DFT results

According to PBEsol+D3(BJ), Rb2Ga2As2O (C2/m) has a hole eff. mass (directional harmonic avg.) of 0.369 m_0. According to HLE17, dry ice (CO2) (uniaxial strain ∥ [110]: -1.5%) (remark: doubtful) has a hole eff. mass (directional harmonic avg.) of 6.679 m_0. At the WC level, Mg2ZnCdO4 (C2/m) (remark: doubtful) shows a hole eff. mass (directional harmonic avg.) of 1.015 m_0. At the DFT (LDA) level, orthorhombic Al2 As3 In1 (Imm2) (uniaxial strain ∥ [001]: +2%) shows a hole eff. mass (directional harmonic avg.) of 0.168 m_0, a total energy per atom referenced to zero strain of 2.046 meV atom⁻¹ and a uniaxial normal stress (compression negative) of 1.403 GPa. At the GFN1-xTB (tight binding) level, monoclinic Ge4 Si3 (C2/m) shows a hole eff. mass (directional harmonic avg.) of 0.162 m_0. According to DFT (PBEsol), cubic O6 Pb1 Sn1 Ti2 (Fm-3m) has a hole eff. mass (directional harmonic avg.) of 0.380 m_0, a polycrystalline shear modulus in the Voigt-Reuss-Hill approximation of 95.68 GPa, a Young's modulus E in the Hill approximation of 245.9 GPa, an elastic tensor component C11 of 319.1 GPa and an elastic tensor component C12 of 126.2 GPa. At the DFT (r2SCAN) level, hexagonal Cu1 Rb1 Se1 (P63/mmc) shows a hole eff. mass (directional harmonic avg.) of 0.211 m_0 and a median optical transition energy of 4.382 eV. At the rSCAN level, cubic Be3 Mg1 Se4 (P-43m) (+1.5% (001) biaxial strain) shows a hole eff. mass (directional harmonic avg.) of 0.496 m_0, a total energy per atom referenced to zero strain of 2.785 meV atom⁻¹ and a mean in-plane stress (negative in compression) of 1.558 GPa. At the DFT (r2SCAN) level, brookite TiO2 (Pbca) (uniaxial strain ∥ [100]: +1.5%) shows a hole eff. mass (directional harmonic avg.) of 1.570 m_0, a total energy per atom referenced to zero strain of 1.439 meV atom⁻¹ and a uniaxial normal stress (compression negative) of 3.085 GPa. As measured, unstrained TiO2 (anatase, I41/amd) has a hole mass of 0.8 m_e (298 K). According to DFT (r2SCAN), monoclinic Hf1 Mo4 O16 Zr1 (C2) (-1% (001) biaxial strain) has a hole eff. mass (directional harmonic avg.) of 2.007 m_0, a median optical transition energy of 7.038 eV, a total energy per atom referenced to zero strain of 1.962 meV atom⁻¹ and a mean in-plane stress (negative in compression) of -2.181 GPa. According to optB88-vdW, COTe (R3m) (+2% uniaxial strain along [11-20], other dimensions held) (remark: doubtful) has a hole eff. mass (directional harmonic avg.) of 1.560 m_0. At the DFT (r2SCAN) level, monoclinic Be1 Mg1 Pb4 S6 (Cm) shows a hole eff. mass (directional harmonic avg.) of 0.669 m_0. At the rev-vdW-DF2 level, CSe2 (P42/mnm) (remark: doubtful) shows a hole eff. mass (directional harmonic avg.) of 1.549 m_0. According to DFT (LDA), Rb2ZnSnTe4 (I-42m) (-1% uniaxial strain along [001]) has a hole eff. mass (directional harmonic avg.) of 0.686 m_0. According to optPBE-vdW, HfZrSeO5 (Pm) (remark: doubtful) has a hole eff. mass (directional harmonic avg.) of 0.653 m_0. At the r2SCAN+rVV10 level, trigonal Br2 Cl4 Ge3 (P-3m1) (remark: doubtful) shows a hole eff. mass (directional harmonic avg.) of 1.215 m_0. At the DFT (PBEsol) level, orthorhombic Br2 I1 Pb1 Tl1 (Cmc21) (remark: doubtful) shows a hole eff. mass (directional harmonic avg.) of 0.689 m_0. According to DFT (r2SCAN), monoclinic Ca1 O8 Sr1 Zr3 (Cm) (remark: doubtful) has a hole eff. mass (directional harmonic avg.) of 2.144 m_0. According to DFT (r2SCAN), tetragonal Be2 Hg2 Mg1 Se5 (I-4m2) has a hole eff. mass (directional harmonic avg.) of 0.317 m_0. According to r2SCAN+D3(BJ), rhombohedral C2 Ca1 F6 O6 S2 (R-3) (remark: doubtful) has a hole eff. mass (directional harmonic avg.) of 5.540 m_0. According to SG4, rhombohedral O3 Te1 (R-3c) (uniaxial strain ∥ [0001]: -1.6%) has a hole eff. mass (directional harmonic avg.) of 2.557 m_0, a total energy per atom referenced to zero strain of 1.755 meV atom⁻¹ and a uniaxial normal stress (compression negative) of -2.927 GPa. At the HSE06+D3 level, rhombohedral C4 F6 (R-3m) (P = 1.5 GPa) (remark: doubtful) shows a hole eff. mass (directional harmonic avg.) of 7.912 m_0. According to TASK, rhombohedral Cr1 Fr1 Se2 (R-3m) has a hole eff. mass (directional harmonic avg.) of 0.735 m_0 and a largest local magnetic moment (spin contribution) of 3.583 μB. At the optB88-vdW level, monoclinic C7H5Bi (Pc) shows a hole eff. mass (directional harmonic avg.) of 0.598 m_0.